Formula, Symmetry, Case, Method, Remark, Result
Ru-Pt-Al compound Ru2PtAl3, P4/mmm, under an applied pressure of 20 GPa, HSE, -, theoretical Eg 0.00 eV
Pd15AgSn4, P4/mmm, -, HSE, -, electronic DOS in a window of about ±0.4 eV centered on the Fermi energy 0.416 states/eV per atom
Ca-Cr-Rh compound CaCrRh2, P4/mmm, under an applied pressure of 6 GPa, WC, -, theoretical Eg 0.00 eV
MgZn2HgSe4, C2, -, GGA-PBEsol, -, V/N 24.8 Å³/atom
Tl-Ga compound TlGa2, I4/mmm, -, SCAN, doubtful: it includes the strain energy of another functional's geometry, ΔEf 0.17 eV atom⁻¹
silver aluminum gallium telluride (Ag4Al3GaTe8), Cm, -4.5% [001] uniaxial strain, GGA-PBEsol, -, electronic DOS in a window of about ±0.4 eV centered on the Fermi energy 0.107 states/eV per atom; strain energy per atom 9.156 meV per atom; uniaxial stress σ (positive in tension) -2.111 GPa
Al2TeO6, P-31m, "+3% biaxial strain in (11-20), no Poisson relaxation", r²SCAN, -, hole conductivity effective mass (directional harmonic mean) 0.892 m0; strain energy per atom 28.35 meV per atom; average in-plane stress (σxx + σyy)/2 (tensile > 0) 15.75 GPa
lithium tantalum oxide (Li2TaO3), C2/c, -, HSE, -, electronic DOS in a window of about ±0.4 eV centered on the Fermi energy 0.227 states/eV per atom